DFT results

crystal & symmetry & theory & remark & formation energy [eV/atom] \\
\hline
HfPdCuIn & F-43m & SevenNet-l3i5 (machine-learned potential) & - & -0.5 \\
ZrNi$_{2}$P$_{2}$ & I4/mmm & BEEF-vdW & - & -0.8 \\
La$_{2}$C$_{2}$P$_{4}$ClF & Pm & vdW-DF2 & - & -1.1 \\
GaAl$_{2}$InAs$_{2}$PSb & Pm & WC & - & -0.3 \\
Ga3AlN4 & Pmm2 & rVV10 & doubtful: it includes the strain energy of another functional's geometry & -0.7 \\
MgPt$_{2}$In & Fm$\bar{3}$m & HSE06 hybrid DFT & doubtful: it includes the strain energy of another functional's geometry & -0.8 \\
Ti4Nb4SeS3 & I4mm & SevenNet-l3i5 (machine-learned potential) & doubtful: it includes the strain energy of another functional's geometry & -0.8 \\
Ag$_{3}$As & Pmmn & PBEsol+D3(BJ) & doubtful: it includes the strain energy of another functional's geometry & 0.1 \\
Ti$_{2}$MoPd & Fm$\bar{3}$m & OFR2 & - & -0.4 \\
ScZrP2 & R-3m & MACE-MPA-0 (machine-learned potential) & - & -1.5 \\
SrCd$_{2}$PtPb & I4mm & BEEF-vdW & doubtful: it includes the strain energy of another functional's geometry & -0.4 \\
Ga$_{4}$In$_{2}$N$_{2}$SbAs$_{3}$ & P1 & PET-OMAD-S (machine-learned potential) & - & -0.2 \\